First-principles data

We ran transition-state theory on optB88-vdW//r2SCAN+rVV10 on the reaction O-H* + MoCl5 → O-MoCl4* + HCl at a full inhibitor layer of aniline (bound by aniline + OH* → C6H6N* + H2O; 3.3 per nm²) on hydroxylated (0001) face of hexagonal La2O3 at an areal OH density of 10.0 nm⁻² (10 Pa gas pressure, 1.20 nm² cell) (remark: not checked against measurements; a surface atom is drawn up, over an unknown barrier; from a constrained structure, not a true saddle; the adsorbed precursor is ionized, so this holds only at about one per cell; the reference layer relaxed to a lower form; the slab has a lower form; the surface has many forms, and lower ones may exist; the true top may be higher; with estimated vibrations) and found that its decadic logarithm of the rate coefficient in s⁻¹ for reaction out of the adsorbed state at 400 °C is 2.0. We ran transition-state theory on rev-vdW-DF2//r2SCAN+rVV10 on the reaction O-[C3H9Si]* + Hf(NMe2)4 → O-Hf(NMe2)3* + [C3H9Si]NMe2 (Hf(NMe2)4 = tetrakis(dimethylamido)hafnium) at a full inhibitor layer of (dimethylamino)trimethylsilane (bound by SiMe3(NMe2) + H* → SiC3H9* + C2H7N; 3.3 per nm²), less one molecule per cell, on Si0.5Ge0.5(100):OH,H with OH on Si and H on Ge in each dimer, alternating sides along the row (10 Pa gas pressure, 1.22 nm² cell) (remark: not checked against measurements; from a constrained structure, not a true saddle; one random arrangement of the alloy; with estimated vibrations) and found that its decadic logarithm of the rate coefficient in s⁻¹ for reaction out of the adsorbed state at 250 °C is -14.5.